DFT results

| crystal | system | functional | remark | log10 of the defect's diffusivity in cm²/s (at 100 °C, Fermi level at the conduction band minimum, with trapping at charge -1) | log10 of the defect's diffusivity in cm²/s (at 200 °C, Fermi level at the conduction band minimum, with trapping at charge -1) | log10 of the defect's diffusivity in cm²/s (at 300 °C, Fermi level at the conduction band minimum, with trapping at charge -1) | log10 of the defect's diffusivity in cm²/s (at 400 °C, Fermi level at the conduction band minimum, with trapping at charge -1) |
|---|---|---|---|---|---|---|---|
| interstitial H in amorphous InGaZnO4 of low density (5.24 g/cm³) | 168-atom sample no. 5 | DD-PBE0 + transition-state theory with r²SCAN prefactors | a learned potential made the glass; the activation energy is too high, to judge by measurements | -18.9 | -15.0 | -12.5 | -10.7 |